## amorphous Ga-Zn oxide (Ga:Zn = 1:5), Zn atom (bonded to 4 O; 2.57 Å from the defect) (the lower in coupling of 2 such) at interstitial H (charge +1; as a hydroxyl; nearest metals Zn at 2.3 Å, Zn at 2.3 Å, Zn at 2.5 Å, Zn at 2.6 Å and Zn at 2.6 Å)
LAK on r2SCAN geometries results
remark: such values missed their lab check; a learned potential made the glass
⁶⁷Zn NMR quadrupolar coupling parameter C_Q: 26.4 MHz

## amorphous InGaZnO_x (In/Ga/Zn molar ratio 1/3/6), Zn atom (neighbours O at 1.93, 1.99 and 2.00 Å; H at 1.65 Å; nearest metal Zn at 2.84 Å; 1.65 Å from the defect) at an O vacancy holding one H (charge -1; as H on metal; the missing O was bonded to 1 In, 1 Ga and 2 Zn; nearest metals Zn at 1.9 Å, Zn at 2.0 Å, Ga at 2.0 Å, In at 2.2 Å and Zn at 2.8 Å)
DFT-r2SCAN results
remark: such values missed their lab check; a learned potential made the glass; it may ionize in a larger cell; metals trap two of the electrons, and in HSE06 such forms are almost never as stable as charge +1
⁶⁷Zn NMR quadrupolar coupling parameter C_Q: 17.3 MHz
quadrupolar asymmetry: 0.38

## amorphous In-Ga-Zn oxide (In:Ga:Zn = 2:1:3), Zn atom (bonded to 4 O at 1.93 to 1.99 Å), defect-free, quenched sample 5
r2SCAN with semicore states results
remark: such values missed their lab check; a learned potential made the glass
⁶⁷Zn NMR quadrupolar coupling parameter C_Q: -8.7 MHz

## amorphous In-Zn-O with In:Zn = 1:2, Zn atom (bonded to 4 O; 3.84 Å from the defect) at interstitial H (charge -1; as a hydroxyl; nearest metals Zn at 2.4 Å, Zn at 2.4 Å, Zn at 2.4 Å, Zn at 2.4 Å and In at 2.5 Å)
DFT-r2SCAN results
remark: such values missed their lab check; a learned potential made the glass; it may ionize in a larger cell; metals trap two of the electrons, and in HSE06 such forms are almost never as stable as charge +1
⁶⁷Zn NMR quadrupolar coupling parameter C_Q: -27.4 MHz
quadrupolar asymmetry: 0.34

## amorphous Ga-Zn-O with Ga:Zn = 1:1, Zn atom (neighbours O at 1.95, 1.95 and 2.04 Å; H at 1.59 Å; nearest metal Zn at 2.98 Å; 1.59 Å from the defect) at interstitial H (charge -1; as H on metal; nearest metals Zn at 1.6 Å, Ga at 2.1 Å, Ga at 2.4 Å, Zn at 3.0 Å and Zn at 3.1 Å)
LAK on r2SCAN geometries results
remark: such values missed their lab check; a learned potential made the glass; usually not the lowest form at this charge
⁶⁷Zn NMR quadrupolar coupling parameter C_Q: -17.0 MHz
quadrupolar asymmetry: 0.36

## amorphous In-Zn oxide (In:Zn = 1:5), Zn atom (bonded to 5 O; to 4 O without the defect; 3.70 Å from the defect) at an O vacancy with one H 2.6 Å away (charge +1; as H on metal; the missing O was bonded to 1 In and 3 Zn; the metals nearest to the vacant site are Zn at 2.4 Å, Zn at 2.6 Å, Zn at 2.7 Å, In at 2.9 Å and Zn at 3.1 Å)
HSE06 on r2SCAN geometries results
remark: such values missed their lab check; a learned potential made the glass; includes a lasting rearrangement of the glass
⁶⁷Zn NMR quadrupolar coupling parameter C_Q: -24.8 MHz

## amorphous Ga-Zn-O with Ga:Zn = 1:2, Zn atom (with a share of the trapped electrons; neighbours O at 1.98, 2.12 and 2.34 Å; nearest metal Zn at 2.40 Å; 3.78 Å from the defect) at interstitial H (charge -1; as a hydroxyl; nearest metals Ga at 2.4 Å, Ga at 2.5 Å, Zn at 2.8 Å, Ga at 2.8 Å and Zn at 3.3 Å)
LAK on r2SCAN geometries results
remark: such values missed their lab check; a learned potential made the glass; it may ionize in a larger cell; metals trap two of the electrons, and in HSE06 such forms are almost never as stable as charge +1; includes a lasting rearrangement of the glass
⁶⁷Zn NMR quadrupolar coupling parameter C_Q: -30.9 MHz
quadrupolar asymmetry: 0.67

## amorphous In-Ga-Zn oxide (In:Ga:Zn = 5:1:6), Zn atom (bonded to 4 O at 1.91 to 1.97 Å), defect-free, quenched sample 5
r2SCAN with semicore states results
remark: such values missed their lab check; a learned potential made the glass
⁶⁷Zn NMR quadrupolar coupling parameter C_Q: 12.8 MHz

## amorphous In-Zn-O with In:Zn = 1:3, Zn atom (bonded to 4 O; 3.55 Å from the defect) at an O vacancy holding two H (charge +2; as one H on metal and a hydroxyl; the missing O was bonded to 3 In and 1 Zn; nearest metals Zn at 1.7 Å, In at 2.0 Å, In at 2.6 Å, In at 3.0 Å and In at 3.6 Å)
HSE06 on r2SCAN geometries results
remark: such values missed their lab check; a learned potential made the glass; the sign means little, as η is near 1
⁶⁷Zn NMR quadrupolar coupling parameter C_Q: -21.5 MHz

## amorphous InGaZnO4 cooled from the melt at 3 K/ps, Zn atom (bonded to 4 O; 3.69 Å from the defect) at an O vacancy (charge +2; the missing O was bonded to 2 In and 1 Ga; nearest metals Ga at 2.3 Å, In at 2.5 Å, Zn at 2.6 Å, In at 2.9 Å and Zn at 3.2 Å)
LAK on r2SCAN geometries results
remark: such values missed their lab check; a learned potential made the glass; includes a lasting rearrangement of the glass
⁶⁷Zn NMR quadrupolar coupling parameter C_Q: 19.8 MHz